Simulation summary

Calculations on a silicon–vacancy defect pair (Si(B)–V(N)) in BN [F-43m, no. 216] (charge 0, spin 1, about C3v symmetry, nucleus: B with 4 N at 1.55 to 1.57 Å, 4.22 Å from the atom with the most spin, mean of 6 alike) with HSE06 (remark: in a test radical the isotropic part was over 25% off the all-electron value) yield a smallest-magnitude principal value of the ¹¹B hyperfine tensor of 4.95 MHz, an intermediate-magnitude principal value of the ¹¹B hyperfine tensor of 5.15 MHz, a ¹¹B hyperfine tensor eigenvalue of largest magnitude of 8.10 MHz and a core-polarization contribution to the ¹¹B isotropic hyperfine coupling constant of -0.72 MHz.